Computed values

compound, system, functional, remark, result
pristine α-Al2O3(0001), "ordered monolayer of the thiol C12H23F3S (R-SH → RS* + H*, R = 12,12,12-trifluorododecyl, H* on a surface anion), 2-molecule cell, 3.41 molecules/nm²", r2SCAN+rVV10 on rev-vdW-DF2 geometries, this kind of calculation missed its lab check; such changes were mostly too negative, "change in work function on coating (the step in the vacuum level, with no band bending) 2.45 eV"
"HfO2(001) (monoclinic, clean surface)", "ordered monolayer of the alcohol C12H26O (R-OH → RO* + H*, R = dodecyl, H* on a surface anion), 2-molecule cell, 2.53 molecules/nm²", BEEF-vdW on rev-vdW-DF2 geometries, this kind of calculation missed its lab check; such changes were mostly too negative; includes a rearrangement of the surface, "change in work function on coating (the step in the vacuum level, with no band bending) -0.91 eV"
clean Cu(100) single-crystal surface, "ordered monolayer of the thiol C11H24S (R-SH → RS* + ½ H2, R = undecyl), 1-molecule cell, 3.94 molecules/nm²", r2SCAN+rVV10 on rev-vdW-DF2 geometries, this kind of calculation missed its lab check; without the metal adatoms that real thiolates bind; such changes were mostly too negative, change in work function on coating -1.56 eV